First-principles data

GGA-PBEsol predicts that BaLi2Ga (R-3m) has a formation energy of -0.17 eV/atom.